HfZrO4 (Pc), Al on Hf's site next to Ta on Hf's site, polar orthorhombic phase, Hf and Zr in alternate (001) planes, charge -1, spin 1/2, about C1 symmetry, nucleus: Ta with 7 O at 1.97 to 2.34 Å, part of the defect and with the most spin | DD-PBE0 on HSE06 geometries (remark: transition-metal guests' couplings missed their lab check; much of the isotropic part may be the PAW potential's error; the PAW potential made test molecules' isotropic parts too large; the orbital term is left out, and may be large; the isotropic part lacks core polarization) | isotropic ¹⁸¹Ta hyperfine coupling a: -533 MHz
monoclinic ZrO2 (P21/c), Ca on the Zr site neighboring Ta on the Zr site, charge -2, spin 1/2, about C1 symmetry, nucleus: Ta with 7 O at 1.97 to 2.25 Å, part of the defect and with the most spin | PBEsol on HSE06 geometries (remark: transition-metal guests' couplings missed their lab check; much of the isotropic part may be the PAW potential's error; the PAW potential made test molecules' isotropic parts too large; the orbital term is left out, and may be large; the isotropic part lacks core polarization) | isotropic ¹⁸¹Ta hyperfine coupling a: -217 MHz